DFT results

Mg4TeSe3 in R3m, no. 160 / MACE-MPA-0 (machine-learned potential) / bulk modulus K 46 GPa
RbAsF6 in R-3 / PBE (remark: doubtful) / volume per atom 18 Å3/atom